Computed values

ordered AlAs₀.₂₅Sb₀.₇₅ (No. 121), Sn replacing Al (site 1 of 2), 1/16 substitution | PET-OMat-S+D3(BJ) (machine-learned potential) | substitution energy: 0.65 eV
BaAuGe (P63/mmc), In substituting for Au, 1 in 8 | BLYP (remark: doubtful: it includes the strain energy of another functional's geometry) | substitution energy: 0.23 eV
Zr₃GeO₈ (No. 121), As replacing Ge, 1/4 substitution | r²SCAN | substitution energy: 3.38 eV
CoAl2 (P4/mmm), Pb substituting for Al, 1 in 16 | optB88-vdW (remark: doubtful: it includes the strain energy of another functional's geometry) | substitution energy: 2.23 eV
Au₂Nb₃ (No. 139), Pb replacing Au, 1/10 substitution | PBEsol | substitution energy: 1.14 eV
ordered MoVS₃.₅Se₀.₅ (No. 156), Sc replacing Mo (site 1 of 2), 1/6 substitution | MACE-MPA-0 (machine-learned potential) (remark: doubtful: it includes the strain energy of another functional's geometry) | substitution energy: -0.35 eV
Hf₄CN (No. 109), O replacing N, 1/6 substitution | r²SCAN | substitution energy: -1.54 eV
BiPd₅Se (No. 123), Pb replacing Bi, 1/4 substitution | r²SCAN | substitution energy: -0.19 eV
Ni₃PdCaB (No. 191), Ga replacing B, 1/6 substitution | PET-OMat-S (machine-learned potential) | substitution energy: 1.42 eV
CoTlB₂O₆ (No. 148), Mn replacing Co, 1/4 substitution | PBEsol (remark: doubtful: the cells may be in different spin or electronic states, so their differences needn't come from the stated change) | substitution energy: 0.03 eV
TiS (No. 187), Re replacing Ti, 1/18 substitution | PET-OMat-S (machine-learned potential) | substitution energy: 3.94 eV
1T-TiTe2 (P-3m1), Au substituting for Ti, 1 in 9 | vdW-DF3-opt1 | substitution energy: 2.86 eV